DFT (r2SCAN) run on Hg3SSe2 [P3m1], -0.8% uniaxial strain along [11-20] finished: volume = 28.3 Å³/atom
GFN1-xTB (tight binding) run on InGaAl2P4 [Cm], -3% biaxial strain in the (001) plane finished: volume = 22.0 Å³/atom
vdW-DF-cx run on Sr2CdCl6 [P-31m, no. 162], 1.5 GPa finished: volume = 27.4 Å³/atom
rev-vdW-DF2 run on Ta5V [P4/mmm, no. 123] finished: volume = 17.2 Å³/atom